DFT results

Calculations on the band of the O-H stretch of weakly hydrogen-bonded OH bonded to Si (the higher in wavenumber of 2 such; one mode per cell) at the reacting site before the step O-HfI3* + H2O → O-HfI2(OH)* + HI (earlier: HfI4 binds at O-H and loses I as HI) on Q³ α-cristobalite SiO2(101) surface (4.9 SiOH nm⁻²) (1.6 nm² surface cell) with r²SCAN+rVV10 yield an average length of the stretching bonds of 0.963 Å, a Cartesian interatomic force constant along the bond of 49.4 eV/Å² and a H···O hydrogen-bond length of 2.49 Å.